DFT results

tetragonal AgCsCl$_{2}$ by WC (remark: doubtful: it includes the strain energy of another functional's geometry) => E$_{f}$ -1.24 eV/atom
orthorhombic Cu$_{2}$La$_{2}$O$_{5}$ (space group Pbam), hafnium-on-lanthanum substitution, substituted fraction x = 1/8 by r2SCAN meta-GGA => density of states within about 0.4 eV of the Fermi energy 0.260 states/eV per atom
orthorhombic Mo$_{3}$TiSe$_{8}$ (space group Pmm2), neutral vacant selenium site (site 3 of 4), simulation box of 48 atoms by r2SCAN+rVV10 => density of states within about 0.4 eV of the Fermi energy 0.354 states/eV per atom
In2Bi2Te5 (space group P-3m1), Sn substituting for In, 1 in 8 by r2SCAN+D3(BJ) (remark: doubtful) => density of states within about 0.4 eV of the Fermi energy 0.325 states/eV per atom
tetragonal AlHf$_{2}$Ge$_{4}$ (space group P$\bar{4}$m2), zirconium-on-hafnium substitution, substituted fraction x = 1/8 by rev-vdW-DF2 => density of states within about 0.4 eV of the Fermi energy 0.271 states/eV per atom
Al4P3As (space group P3m1), (11-20) surface, 9.7 Å film by HSE06 hybrid DFT => calculated smallest valence-to-conduction band gap at the same k-point 2.575 eV
double perovskite NbAlSr$_{2}$O$_{6}$, molybdenum-on-aluminum substitution, substituted fraction x = 1/4 by DFT-LDA (remark: doubtful: the moment doesn't fit the electron count, so bands are partly filled on this k-mesh) => total spin moment per cell 2.332 μ_B, maximum spin magnetic moment on a single atom 1.423 μ_B
tetragonal Al$_{5}$Ni$_{4}$Ru (space group P4/m) by HSE06 hybrid DFT (remark: doubtful: it includes the strain energy of another functional's geometry) => E$_{f}$ -0.76 eV/atom
Pt5NiCu6 (space group Immm), (001) surface, 11.4 Å film by rMS-RPBEl => calculated band-gap energy 0.00 eV
tetragonal Ni$_{3}$PdPtFe$_{5}$ (space group P4mm) by DFT (PBEsol) => bulk modulus B 215 GPa
hexagonal PtYP (space group P$\bar{6}$m2) by DFT-LDA => density of states within about 0.2 eV of the Fermi energy 0.395 states/eV per atom, Fermi velocity averaged over the Fermi surface 5.250 10⁵ m/s
monoclinic Mo$_{4}$Se$_{5}$Te$_{3}$ (space group Pm) by HSE06 hybrid DFT => calculated maximum bandgap in the neighbourhood of the Fermi energy 1.199 eV, calculated occupied-unoccupied gap 1.199 eV
trigonal Sn$_{3}$Pd$_{2}$Y$_{3}$ (space group P31m), cadmium-on-palladium substitution, substituted fraction x = 1/6 by DFT (PBEsol) (remark: doubtful: this method may have relaxed the cell to another structure than the given one) => density of states within about 0.4 eV of the Fermi energy 0.514 states/eV per atom
monoclinic InSc$_{3}$N$_{4}$ (space group C2/c) by r2SCAN meta-GGA => unit-cell parameter a 11.12 Å, lattice parameter b 6.440 Å, cell length c 5.579 Å, ρ$_{calc}$ 5.388 g/cm^3, average nearest-neighbor distance 2.232 Å, cell angle beta (conventional cell) 109.4 deg
hexagonal Sn$_{2}$Pt$_{4}$LaCa (space group P$\bar{6}$m2), lead-on-tin substitution, substituted fraction x = 1/8 by optB86b-vdW => density of states within about 0.4 eV of the Fermi energy 0.507 states/eV per atom
Nb4NiAs (space group P4/mcc) by r2SCAN meta-GGA => density of states within about 0.4 eV of the Fermi energy 0.804 states/eV per atom